Task: estimate the OFR2 result for Ba3Au4In2 [#12] (-0.8% [010] uniaxial strain).
Answer: mean density of states in a window of roughly ±0.2 eV centred on EF 0.636 states/eV per atom